- Hf3Si2(1 0 0) surface (space group P4/mbm), 10.5 Å film: PBEsol work function φ 3.87 eV
- MgPdGa(10-10) surface (space group P-62m), 8.5 Å film: vdW-DF-cx work function φ 4.01 eV
- Au3Ga2Al, slab cut parallel to the (001) plane, about 10 Å thick ({001} on the underlying tetragonal axes), with Pt for the outermost Au: HSE12 work function φ 4.62 eV
- Cs2NiPo2(0 1 0) surface (space group Immm), 12.6 Å film: GAM work function φ 3.29 eV
- Sr2AgBi(1 1 0) surface (space group Fm-3m), 14.0 Å film: HSE12s work function φ 2.95 eV
- Pd2Au4In3(0 0 1) surface (space group C2/c), 5.1 Å film: HSE06 work function φ 4.53 eV
- NbVMo2(1 1 0) surface (space group Fm-3m), 6.6 Å film: PBEsol work function φ 4.72 eV
- Co3Ni (space group I4/mmm), (100) surface, 5.2 Å film: PBEsol work function φ 4.89 eV
- CoPt4 (space group I4/m), (110) surface, 12.9 Å film: PBEsol work function φ 5.34 eV
- PtAu(1 0 1) surface (space group P4/nmm), 10.6 Å film: HSE06 work function φ 5.29 eV
- NiBiTe(11-20) surface (space group P3m1), 4.0 Å film: HSE06 (remark: doubtful) work function φ 4.69 eV
- ScHfAu4(1 1 0) surface (space group P4/mmm), 7.5 Å film: r2SCAN work function φ 4.43 eV
- BaSnBi2, slab cut parallel to the (001) plane, about 9 Å thick (on the ordered crystal's own axes), with Sb for the outermost Bi: PBEsol work function φ 3.65 eV
- VSn2Se6 (space group P-31m), two-dimensional structure, 1 layer: PBEsol work function φ 5.85 eV
- CoPt(11-20) surface (space group R3m), 6.7 Å film: r2SCAN+rVV10 work function φ 4.88 eV
- Y2PtIn, slab cut parallel to the (110) plane, about 10 Å thick (on the ordered crystal's own axes), with Cd for the outermost In: rev-vdW-DF2 work function φ 3.50 eV
- Ir2CoAl, slab cut parallel to the (11-20) plane, about 8 Å thick, with Ag for the outermost Al: r2SCAN (remark: doubtful) work function φ 4.65 eV
- AgCu3, (110) film, about 8 Å thick ({100} on the underlying cubic axes), with Rh for the outermost Ag: PBEsol work function φ 4.83 eV
- Nb4NiAs(1 0 1) surface (space group P4/mcc), 5.8 Å film: r2SCAN work function φ 3.96 eV
- MgAuIn(1 1 0) surface (space group F-43m), 9.1 Å film: r2SCAN+SOC work function φ 4.14 eV
- La5RuTe4, slab cut parallel to the (001) plane, about 10 Å thick (on the ordered crystal's own axes): PBEsol work function φ 3.27 eV
- PtCu2(0 0 1) surface (space group I41/amd), 16.7 Å film: HSE06 work function φ 5.26 eV
- TiRhPtZn(1 0 0) surface (space group I-4m2), 8.0 Å film: PBEsol work function φ 4.67 eV
- BaPd4B(0 0 1) surface (space group Pnma), 11.9 Å film: r2SCAN+SOC work function φ 2.89 eV
- La2Sc2Ge2N (space group I4/mmm), (100) surface, 8.7 Å film: HSE06 work function φ 2.85 eV
- LaIrSb(10-10) surface (space group P-62m), 6.5 Å film: optB88-vdW work function φ 2.24 eV
- Ba5Ag(1 1 0) surface (space group P4/mmm), 5.9 Å film: PBEsol work function φ 2.33 eV
- HfCoAl (space group P-62m), (10-10) surface, 17.7 Å film: BLYP work function φ 3.65 eV
- Ta2InSe2S2(1 0 0) surface (space group Imm2), 8.5 Å film: HSE06 work function φ 4.04 eV
- SmRhO3 (space group Pnma), (001) surface, 8.0 Å film: PBEsol work function φ 4.36 eV
- TaRhCoZn (space group I-4m2), (100) surface, 6.0 Å film: HSE06 work function φ 4.57 eV
- Sr4Sb2N(1 0 0) surface (space group I4/mmm), 10.0 Å film: r2SCAN work function φ 3.62 eV